DFT results

Cu (space group Fm-3m), (111) cleavage through a layer of substitutional Ir on Cu sites, 4.52 Ir atoms/nm² (1 per 4 primitive surface cells), charge-neutral supercell, cleaved between atomic layers 2.06 Å apart
functional: RPBE on rescaled r2SCAN geometries
remark: not checked against measurements
relaxed W_sep (total for the two surfaces): 2.45 J/m²